Simulation summary

When the Sc–C complex (Sc_Si–C_i) in 4H-SiC in P63mc, hexagonal (on the quasi-cubic site of Si, net spin 0 μB at charge +1 and 1 μB at charge 0) is calculated with HISS (remark: a lower electronic state was found; from an extrapolated curve; such barriers missed their lab check, and real ones can be far lower), the classical capture barrier from the configuration-coordinate curves (electron capture at charge +1) is 0.46 eV.
We ran DD-r2SCAN on a Ti monovacancy (VTi) in anatase TiO2 (net spin 0 μB at charge -2 and 1 μB at charge -3, in a metastable form at charge -2) (remark: one charge is never the lowest (negative U); a lower electronic state was found; one vibration describes it poorly; from an extrapolated curve; such barriers missed their lab check, and real ones can be far lower) and found that its classical capture barrier from the configuration-coordinate curves (electron capture at charge -2) is 0.42 eV and its Marcus capture barrier (electron capture at charge -2) is 0.06 eV.
We ran DD-r2SCAN on the N–Ta complex (NO–TaHf) in monoclinic HfO2 in P21/c, monoclinic (on the O site with 4 Hf neighbours at a mean 2.20 Å, net spin 1 μB at charge +1 and 0 μB at charge 0, in a metastable form at charge +1) (remark: one charge is never the lowest (negative U); the host also self-traps holes; such barriers missed their lab check, and real ones can be far lower) and found that its classical capture barrier from the configuration-coordinate curves (hole capture at charge 0) is 0.07 eV and its Marcus capture barrier (hole capture at charge 0) is 0.04 eV.
When Fe substituting for Zn (FeZn) in cubic ZnTe (net spin 4 μB at charge 0 and 3 μB at charge -1) is calculated with HSE06 (remark: such barriers missed their lab check, and real ones can be far lower), the classical capture barrier from the configuration-coordinate curves (electron capture at charge 0) is 0.15 eV and the Marcus capture barrier (electron capture at charge 0) is 0.14 eV.
When Ag substituting for Al (AgAl) in alpha-Al2O3 in R-3c, rhombohedral (net spin 0 μB at charge +2 and 1 μB at charge +1) is calculated with HISS (remark: such barriers missed their lab check, and real ones can be far lower), the classical capture barrier from the configuration-coordinate curves (hole capture at charge +1) is 0.00 eV and the Marcus capture barrier (hole capture at charge +1) is 0.00 eV.
When Fe substituting for B (FeB) in zincblende BN (net spin 4 μB at charge +1 and 5 μB at charge 0, in a metastable form at charge +1) is calculated with DD-r2SCAN (remark: a lower electronic state was found; from an extrapolated curve; such barriers missed their lab check, and real ones can be far lower), the classical capture barrier from the configuration-coordinate curves (hole capture at charge 0) is 0.06 eV.
When Re substituting for Mg (ReMg) in rocksalt MgO (net spin 2 μB at charge +3 and 3 μB at charge +2) is calculated with HISS (remark: the carrier changes its orbital on the way; from an extrapolated curve; such barriers missed their lab check, and real ones can be far lower), the classical capture barrier from the configuration-coordinate curves (hole capture at charge +2) is 0.01 eV.
We ran DD-r2SCAN on the W–H complex (W_Hf–H_i) in HfZrO4 in Pc, monoclinic (net spin 1 μB at charge 0 and 2 μB at charge -1, in a metastable form at charge 0) (remark: such barriers missed their lab check, and real ones can be far lower) and found that its classical capture barrier from the configuration-coordinate curves (electron capture at charge 0) is 0.23 eV and its Marcus capture barrier (electron capture at charge 0) is 0.21 eV.
When the N–vacancy complex (NO–VGa) in monoclinic Ga2O3 (on the Ga site with 4 O neighbours at a mean 1.84 Å and the O site with 3 Ga neighbours at a mean 1.87 Å, net spin 0 μB at charge +2 and 1 μB at charge +1) is calculated with HISS (remark: one charge is never the lowest (negative U); the same atoms are lower as another defect; it has rearranged away from the named sites; from an extrapolated curve; such barriers missed their lab check, and real ones can be far lower), the classical capture barrier from the configuration-coordinate curves (electron capture at charge +2) is 0.03 eV.
When the Ca–P complex (CaGa–PN) in wurtzite GaN (net spin 1 μB at charge +2 and 0 μB at charge +1, in a metastable form at charge +2) is calculated with r2SCAN (remark: it has rearranged away from the named sites; one charge is never the lowest (negative U); one charge would lose its carrier to a band; from an extrapolated curve; such barriers missed their lab check, and real ones can be far lower), the classical capture barrier from the configuration-coordinate curves (electron capture at charge +2) is 1.14 eV, the Marcus capture barrier (electron capture at charge +2) is 2.44 eV and the Marcus capture barrier (hole capture at charge +1) is 0.37 eV.
We ran HISS on Pd on Zr's site in monoclinic ZrO2 in P21/c (net spin 1 μB at charge -1 and 0 μB at charge -2, in a metastable form at charge -2) (remark: a lower electronic state was found; the host also self-traps holes; such barriers missed their lab check, and real ones can be far lower) and found that its classical capture barrier from the configuration-coordinate curves (hole capture at charge -2) is 1.67 eV and its Marcus capture barrier (hole capture at charge -2) is 1.34 eV.
When Li on Zn's site next to N on O's site in InGaZnO4 in P2/m (with its cations ordered, on the O site with 2 Ga + 2 Zn neighbours at a mean 2.03 Å, net spin 2 μB at charge +2 and 1 μB at charge +1, in a metastable form at charge +2) is calculated with HISS (remark: one charge is never the lowest (negative U); such barriers missed their lab check, and real ones can be far lower), the classical capture barrier from the configuration-coordinate curves (electron capture at charge +2) is 0.14 eV, the Marcus capture barrier (electron capture at charge +2) is 0.14 eV, the classical capture barrier from the configuration-coordinate curves (hole capture at charge +1) is 0.00 eV and the Marcus capture barrier (hole capture at charge +1) is 0.01 eV.
When the C–H complex (C_Si–H_i) in α-quartz SiO2 in P3221, trigonal (net spin 0 μB at charge +1 and 1 μB at charge 0, in a metastable form at charge 0) is calculated with r2SCAN (remark: one charge is never the lowest (negative U); one vibration describes it poorly; from an extrapolated curve; such barriers missed their lab check, and real ones can be far lower), the classical capture barrier from the configuration-coordinate curves (electron capture at charge +1) is 0.10 eV.